Simulation summary

| Compound | System | Method | Remark | Result |
|---|---|---|---|---|
| the gas-phase dissociation SnMeCl⁺ → SnCl⁺ + CH3 | - | ωB97M-V//ωB97X-D3(BJ) | not checked against measurements | D(0 K) 0.98 eV |
| CH₂NH₂* → CH₂NH* + H* on Ni(111) | - | harmonic transition-state theory on r2SCAN+rVV10//rev-vdW-DF2 | the same calculation in rev-vdW-DF2 missed its lab check on barriers | log10 of the forward rate constant in s⁻¹ at 200 °C 3.9; log10 of the forward rate constant in s⁻¹ at 300 °C 5.6; log10 of the forward rate constant in s⁻¹ at 400 °C 6.8; log10 of the reverse reaction rate per site in s⁻¹ at unit coverages and 300 °C 2.8 |
| baddeleyite (ZrO₂) | C-H pair (C_O–Hᵢ), charge 0, spin 1/2, on the O site with 3 Zr at a mean 2.09 Å, about C1 symmetry, nucleus: Zr with 6 O at 2.10 to 2.24 Å, 1 C at 2.21 Å and 1 H at 2.25 Å, 2.21 Å from the atom with the most spin | HSE06 | this charge is never the stable one; the isotropic part lacks core polarization | anisotropic component (A∥ − A_iso)/2 of the ⁹¹Zr hyperfine tensor -4.39 MHz |
| wurtzite-structure ZnO with 50% of its cation sites occupied by Mg | (0001) film at -2% biaxial strain, one quasi-random Zn24Mg24O48 cell, single domain | r²SCAN | the same calculation in r2SCAN+rVV10 missed its lab check | d33,f along the film normal 5.06 pm/V |